DFT results

orthorhombic Ag1 F5 Zn2 in Cmcm, valence-band holes / HSE06+SOC / 900 K Seebeck coefficient when doped to 1e+18 carriers per cubic centimeter: 825 μV/K / 900 K Seebeck coefficient when doped to 1e+19 carriers per cubic centimeter: 626 μV/K / 900 K Seebeck coefficient when doped to 1e+20 carriers per cubic centimeter: 428 μV/K / 900 K Seebeck coefficient when doped to 1e+21 carriers per cubic centimeter: 226 μV/K
orthorhombic Cs2 Pt3 Se4 in Fmmm, n-type conduction / r2SCAN+SOC / 900 K Seebeck coefficient when doped to 1e+18 carriers per cubic centimeter: -748 μV/K / 900 K Seebeck coefficient when doped to 1e+19 carriers per cubic centimeter: -552 μV/K / 900 K Seebeck coefficient when doped to 1e+20 carriers per cubic centimeter: -354 μV/K / 900 K Seebeck coefficient when doped to 1e+21 carriers per cubic centimeter: -156 μV/K
wurtzite-stannite Cu₂CdGeS₄ in Pmn2₁, valence-band holes / r2SCAN+SOC (remark: The undoped crystal's own electrons and holes change the coefficient by 10 μV/K or more up to 10¹⁹ per cm³ at 900 K, and the second set's often at heavier doping and lower temperature too. Those values hang on the gap, and on giving electrons and holes the same relaxation time. r2SCAN usually makes a gap too narrow. HSE06 gives these bands a gap of 1.67 eV) / 900 K Seebeck coefficient when doped to 1e+18 carriers per cubic centimeter: 174 μV/K / 900 K Seebeck coefficient when doped to 1e+19 carriers per cubic centimeter: 529 μV/K / 900 K Seebeck coefficient when doped to 1e+20 carriers per cubic centimeter: 346 μV/K / 900 K Seebeck coefficient when doped to 1e+21 carriers per cubic centimeter: 170 μV/K
trigonal Ag1 F6 Mg1 Rh1 in P-31c, n-type conduction / r2SCAN+SOC (remark: The electrons are so heavy that they may hop rather than move in bands, which the calculation assumes) / 900 K Seebeck coefficient when doped to 1e+18 carriers per cubic centimeter: -861 μV/K / 900 K Seebeck coefficient when doped to 1e+19 carriers per cubic centimeter: -662 μV/K / 900 K Seebeck coefficient when doped to 1e+20 carriers per cubic centimeter: -464 μV/K / 900 K Seebeck coefficient when doped to 1e+21 carriers per cubic centimeter: -264 μV/K
orthorhombic Bi1 Mg1 Sb1 Sr2 in Cmc2₁, n-type conduction / r2SCAN+SOC (remark: The undoped crystal's own electrons and holes change the coefficient by 10 μV/K or more up to 10¹⁸ per cm³ at 900 K, and the second set's often at heavier doping and lower temperature too. Those values hang on the gap, and on giving electrons and holes the same relaxation time. r2SCAN usually makes a gap too narrow. HSE06 gives these bands a gap of 0.88 eV) / 900 K Seebeck coefficient when doped to 1e+18 carriers per cubic centimeter: -425 μV/K / 900 K Seebeck coefficient when doped to 1e+19 carriers per cubic centimeter: -338 μV/K / 900 K Seebeck coefficient when doped to 1e+20 carriers per cubic centimeter: -164 μV/K / 900 K Seebeck coefficient when doped to 1e+21 carriers per cubic centimeter: -75 μV/K
BaLa2O4 in Pnma, electrons / r2SCAN+SOC / 900 K Seebeck coefficient when doped to 1e+18 carriers per cubic centimeter: -623 μV/K / 900 K Seebeck coefficient when doped to 1e+19 carriers per cubic centimeter: -425 μV/K / 900 K Seebeck coefficient when doped to 1e+20 carriers per cubic centimeter: -231 μV/K / 900 K Seebeck coefficient when doped to 1e+21 carriers per cubic centimeter: -68 μV/K
orthorhombic Al2 Ca5 Sb6 in Pbam, n-type conduction / r2SCAN+SOC (remark: The undoped crystal's own electrons and holes change the coefficient by 10 μV/K or more up to 10¹⁹ per cm³ at 600 K and up to 10²⁰ at 900 K, and the second set's often at heavier doping and lower temperature too. Those values, of which some even have their sign reversed, hang on the gap, and on giving electrons and holes the same relaxation time. r2SCAN usually makes a gap too narrow. HSE06 gives these bands a gap of 0.55 eV) / 900 K Seebeck coefficient when doped to 1e+18 carriers per cubic centimeter: 24 μV/K / 900 K Seebeck coefficient when doped to 1e+19 carriers per cubic centimeter: -42 μV/K / 900 K Seebeck coefficient when doped to 1e+20 carriers per cubic centimeter: -184 μV/K / 900 K Seebeck coefficient when doped to 1e+21 carriers per cubic centimeter: -53 μV/K
hexagonal Ca1 Sn1 Zn1 in P6₃/mmc, valence-band holes / r2SCAN+SOC (remark: The undoped crystal's own electrons and holes change the coefficient by 10 μV/K or more up to 10²⁰ per cm³ at 300 K, up to 10²⁰ at 600 K and up to 10²⁰ at 900 K, and the second set's often at heavier doping and lower temperature too. Those values, of which some even have their sign reversed, hang on the overlap, and on giving electrons and holes the same relaxation time. r2SCAN can close a real gap. HSE06 gives these bands no gap) / 900 K Seebeck coefficient when doped to 1e+18 carriers per cubic centimeter: -57 μV/K / 900 K Seebeck coefficient when doped to 1e+19 carriers per cubic centimeter: -56 μV/K / 900 K Seebeck coefficient when doped to 1e+20 carriers per cubic centimeter: -43 μV/K / 900 K Seebeck coefficient when doped to 1e+21 carriers per cubic centimeter: 61 μV/K